Simulation summary

Fe<sub>3</sub>NiS<sub>6</sub> in R-3, no. 148
functional: DFT (LDA)
density of states within about 0.2 eV of the Fermi level: 1.010 states/eV per atom
spin polarisation near the Fermi level: -31.35 %
largest spin moment on one atom: 0.632 μB

CuPt-ordered Ga<sub>2</sub>PAs, at 1.5 GPa
functional: PBEsol+SOC
mean electron mass: 0.11 electron masses